Formula	Case	Method	Remark	Result
Sr3SnO(100) on a MgS(100) substrate	-	r2SCAN+rVV10	this method failed a lab check: work of separation	work of separation 1.02 J/m²
interfacial tellurium impurity on silicon lattice sites, MoSi2(110) on Si(111)	1.95×10¹⁴ per cm²	r²SCAN	a lone dopant may differ; an idealized interface; this method failed its lab check	shift of the electron barrier (doped less clean) -0.11 eV
crystalline W3MoN4 gate electrode on ZrO2, with 4.5 O/nm² at the interface	-	r2SCAN with HSE06 band edges	a learned potential made the glass; doubtful	hole barrier 3.235 eV
Si(111)/ScSi interface, with segregated Sb	-	r²SCAN	-	interface energy 1.01 J/m²
Ta(110) on a CuAl2(110) substrate	-	r2SCAN+rVV10	-	work of separation 3.82 J/m²; shortest distance across 2.67 Å; contact potential 0.54 eV
interface between Zr0.6Si0.4O1.45N0.36 and 4H-SiC	-	r²SCAN	a learned potential made the glass	insulator density 4.093 g/cm³; insulator's optical permittivity 3.920
RhF3(10-14) with an In2O3(110) overlayer	-	r2SCAN+rVV10 with HSE06 band edges	-	valence offset (film less substrate) -0.38 eV; conduction offset (film less substrate) -0.98 eV
MoP(10-11) on a VH2(111) substrate	-	r2SCAN+rVV10	-	work of separation 2.62 J/m²; shortest distance across 1.91 Å; contact potential 0.18 eV